Task: estimate the rev-vdW-DF2 result for Ge2H6 on unpassivated, bare Cu(111) (undissociated, 1.14 molecules/nm²) (remark: partly dissociated, with a bond stretched by over 18%; at best metastable, as a reacted form is lower in r2SCAN+rVV10).
Answer: shortest bond from adsorbate Ge to surface Cu 2.42 angstrom